At the rev-vdW-DF2 level, atomic H adsorbed on Ru(0001) precovered with 1.3 chd per nm² (1.59 nm² cell, chd: 1,3-cyclohexadiene) (remark: the search may have missed a lower arrangement of the layer) shows a shortest H–Ru bond length between adsorbate and surface of 1.90 Å.